Calculated properties

Formula, System, Functional, Remark, C 1s binding energy shift relative to C bonded to 2 O in gas-phase CO₂ [eV]
"Si(100)-(2×1), with one OH and one H on each dimer, and every OH on the same side of the row", "C atom (in CO2; bonded to 2 O, and to Si of the surface) of reacted CO2 (inserted into a surface Si-Si bond), coverage 0.85 per nm²", PBEsol ΔSCF on r2SCAN+rVV10 geometries, "not checked against measurements; other products may be lower; less sure, as electrons probably drifted into a level that the hole pulls down", -5.53